Computed values

SevenNet-0 (machine-learned potential) run on TiNbCoAl3 (Amm2) (remark: doubtful: it relaxed to a cell whose proportions differ from the given one's by over 8%) finished: formation energy per atom = -0.45 eV atom⁻¹
DFT (PBE) run on TaVSe5 (Pm) (remark: doubtful: it relaxed to a cell whose proportions differ from the given one's by over 8%) finished: formation energy per atom = -0.44 eV atom⁻¹
MACE-MPA-0 (machine-learned potential) run on Pb2RuSnO6 (I4/m) finished: formation energy per atom = -1.28 eV atom⁻¹
DFT-LDA run on La3Mg (Pm-3m) finished: formation energy per atom = -0.05 eV atom⁻¹
PBE+D3(BJ) run on V2S2SeTe (P3m1) finished: formation energy per atom = -0.72 eV atom⁻¹
LAK run on GdScO3 (P3m1) finished: formation energy per atom = -3.70 eV atom⁻¹
DFT (PBEsol) run on MgZnZr2O6 (R3) finished: formation energy per atom = -2.93 eV atom⁻¹
DFT (r2SCAN) run on Ag2TaNbO6 (P4/mmm) (remark: doubtful: it includes the strain energy of another functional's geometry) finished: formation energy per atom = -2.16 eV atom⁻¹
DFT (PBE) run on Au4Cu2Pd3In3 (P3m1) finished: formation energy per atom = 0.01 eV atom⁻¹
SCAN run on PdNi3 (R-3m) (remark: doubtful: it includes the strain energy of another functional's geometry) finished: formation energy per atom = 0.07 eV atom⁻¹
SevenNet-l3i5 (machine-learned potential) run on ZrHf3Si8 (Amm2) finished: formation energy per atom = -0.59 eV atom⁻¹
LAK run on CsLiPb2Cl6 (P4/mmm) (remark: doubtful: it includes the strain energy of another functional's geometry) finished: formation energy per atom = -1.61 eV atom⁻¹
MACE-MPA-0 (machine-learned potential) run on B2CS (P3m1) (remark: doubtful: it includes the strain energy of another functional's geometry) finished: formation energy per atom = -0.01 eV atom⁻¹
PET-MAD-S 1.6 (machine-learned potential) run on Y2Sc5N7 (R-3m) finished: formation energy per atom = -2.11 eV atom⁻¹
DFT (PBEsol) run on In2GaN3 (P3m1) finished: formation energy per atom = -0.12 eV atom⁻¹
DFT (PBE) run on Mo3InTe3 (P6_3/m) (remark: doubtful: it includes the strain energy of another functional's geometry) finished: formation energy per atom = -0.24 eV atom⁻¹
DFT-LDA run on In5BSbPAs4 (Pm) (remark: doubtful: it includes the strain energy of another functional's geometry) finished: formation energy per atom = 0.05 eV atom⁻¹
PBE+U run on BaPr2MnO5 (P4/mbm) finished: formation energy per atom = -3.09 eV atom⁻¹
BLYP run on MoSeTe (C2/m) (remark: doubtful: it includes the strain energy of another functional's geometry) finished: formation energy per atom = -0.36 eV atom⁻¹
DFT (PBE) run on Mo6PbSn (Pm-3) finished: formation energy per atom = 0.26 eV atom⁻¹
DFT (r2SCAN) run on HfNbSi2O8 (P2) finished: formation energy per atom = -2.92 eV atom⁻¹
DFT (PBE) run on GaAl3N4 (P-43m) finished: formation energy per atom = -1.16 eV atom⁻¹
DFT (PBE) run on C15 CaPt2 (Fd-3m) finished: formation energy per atom = -0.93 eV atom⁻¹
RPBE run on BaMg2Sb2 (P-3m1) finished: formation energy per atom = -0.77 eV atom⁻¹
DFT-LDA run on BiSbSeTe2 (R3m) finished: formation energy per atom = -0.22 eV atom⁻¹
DFT (r2SCAN) run on InGa2PAs2 (I-4m2) (remark: doubtful: it includes the strain energy of another functional's geometry) finished: formation energy per atom = -0.42 eV atom⁻¹
PBE+U run on Na2LiCrF6 (Fm-3m) finished: formation energy per atom = -3.07 eV atom⁻¹
DFT (PBE) run on NaSr2O6Cl (Fm-3m) (remark: doubtful: it includes the strain energy of another functional's geometry) finished: formation energy per atom = -1.18 eV atom⁻¹
DFT (PBE) run on Sn3GeSi6 (R3m) finished: formation energy per atom = 0.15 eV atom⁻¹
DFT (PBEsol) run on CsRbIn2BrCl5 (Imm2) finished: formation energy per atom = -1.46 eV atom⁻¹
DFT (PBEsol) run on TiReS2Se2, sheet finished: formation energy per atom = -0.83 eV atom⁻¹
DFT-LDA run on SnGeTe2 (Pm) finished: formation energy per atom = -0.14 eV atom⁻¹